At the HSE06 on r²SCAN geometries level, an O atom (bonded to 1 In, 1 Ga and 1 Zn at 1.85 to 2.11 Å) in a-InGaZnO$_4$ at a low density of 5.24 g/cm³ (pristine structure from quench run 2) (remark: such values missed their lab check; a learned potential made the glass) shows a quadrupole coupling C_Q of ¹⁷O of 6.64 MHz.